First-principles data

crystal	symmetry	functional	theoretical E$_g$ [eV]
Ga5N2As3	R3m	PBEsol+D3	0.00
YTl$_2$BiSe$_3$S	Pm	evGW0@r2SCAN	1.10
Rb$_3$ClBr$_2$	Immm	HSE12	5.89
K$_2$Na$_2$OSe	P4mm	PBEsol	1.76